Calculated properties

Formula	System	Functional	Remark	Result
the gas-phase oxidative addition RuCl4 + HCl → RuHCl5	-	PW6B95-D3(BJ) on a saddle from the learned potential OrbMol-v2	not checked against measurements; DFT didn't confirm this saddle; a ground state's spin is unsure	relative electronic energy of the TS, triplet path, referenced to infinitely separated reactants 191.4 kJ mol⁻¹
gas-phase reaction between CrO2Cl2 and SiCl2 yielding the insertion product CrO2(SiCl3)Cl	-	ωB97M-V on a saddle from the learned potential OrbMol-v2	not checked against measurements; DFT didn't confirm this saddle	electronic energy of the singlet transition state relative to the separated reactants 6.1 kJ mol⁻¹
gas-phase formation of RuH2F3 and HF from RuHF4 and H2 by protonolysis	-	r2SCAN-D4 on a saddle from the learned potential OrbMol-v2	not checked against measurements; DFT didn't confirm this saddle	transition-state electronic energy relative to the separated reactants (quartet path, step 2 of 2) 168.0 kJ/mol
gas-phase reaction between Ta(CH3)3Cl2 and SiF2 yielding the insertion product Ta(SiF2CH3)(CH3)2Cl2	-	PBE0-D3(BJ) on a saddle from the learned potential OrbMol-v2	not checked against measurements; DFT didn't confirm this saddle	electronic energy of the singlet transition state relative to the separated reactants -23.9 kJ mol⁻¹
gas-phase protonolysis Ir(hfac)(CO)2 + HCOOH → Ir(HCOO)(CO)2 + Hhfac	Hhfac: hexafluoroacetylacetone (enol), hfac: hexafluoroacetylacetonate	PW6B95-D3(BJ) on a saddle from the learned potential OrbMol-v2	not checked against measurements; DFT didn't confirm this saddle	electronic energy of the singlet transition state relative to the separated reactants 18.4 kJ mol⁻¹
gas-phase formation of TiClF3 and TiCl3F from TiF4 and TiCl4 via ligand exchange	-	r2SCAN-D4 on a saddle from the learned potential OrbMol-v2	not checked against measurements; DFT didn't confirm this saddle	ΔE_el(separated reactants → TS) for step 2 of 2 on the singlet potential energy surface -16.3 kJ mol⁻¹
bimolecular oxidative-addition reaction between Rh(CH2CHCH2)(CO)2(g) and Cl2(g) producing Rh(CH2CHCH2)Cl2(CO)2(g)	-	PBE0-D3(BJ) on a saddle from the learned potential OrbMol-v2	not checked against measurements; DFT didn't confirm this saddle	electronic energy of the singlet transition state relative to the separated reactants 55.4 kJ mol⁻¹
gas-phase abstraction Mo(PhEt)2 + OH → Mo(cyclo[C(CH2CH2)CHCHCHCHCH])(PhEt) + H2O	PhEt: ethylbenzene	ωB97M-V on a saddle from the learned potential OrbMol-v2	not checked against measurements; DFT didn't confirm this saddle	TS electronic energy relative to isolated reactants (doublet surface) -20.6 kJ mol⁻¹
bimolecular oxidative-addition reaction between RuH2(PF3)3(g) and SiH4(g) producing RuH3(SiH3)(PF3)3(g)	-	r2SCAN-D4 on a saddle from the learned potential OrbMol-v2	not checked against measurements; DFT didn't confirm this saddle	ΔE_el(separated reactants → TS) for step 2 of 2 on the singlet potential energy surface -111.6 kJ mol⁻¹